Calculations on CoIr (Cm) with r2SCAN yield a calculated band gap including spin-orbit coupling of 0.00 eV.
Calculations on Mg6AlO8 (Fm-3m) with r2SCAN yield a log-log slope of magnetic moment versus volume of 0.45 and a bulk modulus under hydrostatic loading of 150 GPa.
With r2SCAN, we obtain for YCrOSe2 (C2/m) a density of states at the Fermi level of 0.039 per eV per atom.
With r2SCAN, we obtain for TiIrPtZn (I$\bar{4}$m2) a real part of the dielectric function at 633 nm of 17 and an imaginary part of the relative permittivity at 633 nm of 27.
Calculations on Ir$_3$Zn$_5$ (I4/mmm) with r2SCAN yield a density of states at the Fermi level of 0.25 per eV per atom.
With r2SCAN, we obtain for La$_2$Pd$_2$Zn (P4/mbm) a hyperbolic bandwidth of 0.00 eV and an average interband contribution to Im(ε) in the 800–2500 nm range of 42.
With r2SCAN+U, we obtain for CoP$_3$O$_9$ (P$\bar{1}$) a cobalt 3d occupation number per atom of 6.7, an occupied Co 3d band centre relative to the VBM of -5.58 eV, a phosphorus 3p occupation number per atom of 1.1, an occupied P 3p band centre relative to the VBM of -6.29 eV, an oxygen 2p occupation number per atom of 4.9 and an occupied O 2p band centre relative to the VBM of -3.73 eV.
With r2SCAN, we obtain for Ti$_2$CuZn (P4/mmm) a density of states at the Fermi level of 0.67 per eV per atom.
With r2SCAN, we obtain for Y$_4$Ni$_2$InGe$_4$ (C2/m) an Y 4d PDOS at E$_F$ (states/eV/Y atom) of 0.37, a Ni 3d PDOS at E$_F$ (states/eV/Ni atom) of 0.39, an In 5s PDOS at E$_F$ (states/eV/In atom) of 0.013, an In 5p PDOS at E$_F$ (states/eV/In atom) of 0.17, a Ge 4s PDOS at E$_F$ (states/eV/Ge atom) of 0.013 and a Ge 4p PDOS at E$_F$ (states/eV/Ge atom) of 0.17.
With r2SCAN+rVV10, we obtain for C$_3$H$_9$AlO$_9$ (R$\bar{3}$) an aluminum 3p occupation number per atom of 0.8, an occupied Al 3p band centre relative to the VBM of -5.51 eV, a hydrogen 1s occupation number per atom of 0.5, an occupied H 1s band centre relative to the VBM of -5.97 eV, a carbon 2p occupation number per atom of 2.0 and an occupied C 2p band centre relative to the VBM of -5.50 eV.
Calculations on Mg$_3$In$_5$Ga$_3$ (P$\bar{6}$2m) with r2SCAN yield a reflectance at a wavelength of 450 nm of 85 %, a reflectance at a wavelength of 550 nm of 88 %, a reflectance at a wavelength of 633 nm of 88 % and a reflectance at a wavelength of 650 nm of 88 %.
Calculations on RbScSe$_2$ (P6$_3$/mmc) with r2SCAN+rVV10 yield a hull distance of 0.0 meV atom⁻¹, a cohesive energy of 4.48 eV/atom and a calculated density of 4.42 g/cm^3.